Computed values

Compound  Symmetry  Case  Theory  Remark  Change in work of separation per In solute atom vs. the undoped crystal, without surface relaxation [eV]  Maximum traction under rigid separation (estimated at the r2SCAN peak-traction opening) [GPa]  Relative change in maximum cleavage stress with respect to the pristine crystal, estimated at the separation where the r²SCAN traction peaks [%]
cubic Ir  Fm-3m  (111) cleavage through a layer of substitutional In on Ir sites, Γ_In = 3.91 nm⁻² (1 per 4 primitive 2D cells), cell charge q = 0, cleaved between atomic planes spaced by 2.22 Å  r2SCAN+rVV10 on r2SCAN geometries  not checked against measurements  -0.94  39.6  -12.1